Simulation summary

crystal; space group; case; theory; remark; result; experiment
rutile GeO2; P42/mnm; +2% biaxial strain in the (100) plane, other dimensions held; DFT-PBEsol; -; theoretical E_gap 1.0 eV; unstrained GeO2 (rutile, P42/mnm): band gap = 4.68 eV
tetragonal TaRuCoAl; P4mm; -; DFT-PBE; -; cell volume per atom 14 Å^3/atom; -
trigonal palladium ditelluride; P-3m1; -; DFT-r2SCAN; -; "mean density of states in a window of roughly ±0.2 eV centred on EF 0.454 states/eV per atom; average Fermi velocity 6.496 10⁵ m/s"; -
NbSeTe; P-3m1; -; DFT-r2SCAN; -; mean density of states in a window of roughly ±0.2 eV centred on EF 0.937 states/eV per atom; -
TiSnS4; -; isolated sheet, strained +2.4% along both in-plane axes; PW91; -; E_vac − E_CBM 6.5 eV; -
CuAu-ordered InAlAs2; P-4m2; -; GW (G0W0 from PBE); -; theoretical min. direct gap 1.359 eV; -
tetragonal Mn3Se2; P4mm; applied [100]–[001] shear of +6.75%; WC; -; "mean density of states in a window of roughly ±0.2 eV centred on EF 0.906 states/eV per atom; spin polarization around the Fermi energy -22.07 %; max. atomic spin moment ms 3.136 Bohr magnetons"; -
rhombohedral CaSc2ZrO6; R32; -; MACE-MPA-0 (machine-learned potential); without LO-TO splitting; top zone-centre optical mode 690 1/cm; -
orthorhombic TaNb3N4; Pmm2; -; WC; -; effective mass of electrons 0.46 m_e; -
B2 LuCd; -; -; MACE-MPA-0 (machine-learned potential); without LO-TO splitting; top zone-centre optical mode 84 1/cm; -
monoclinic Li3Cr2O5; Cm; -; PBE+U; -; cell volume per atom 9 Å^3/atom; -
trigonal Hf2VC3; P-3m1; -; SevenNet-l3i5 (machine-learned potential); -; frequency of the lowest Γ-point optical mode (negative values denote imaginary frequencies) 109.8 1/cm; -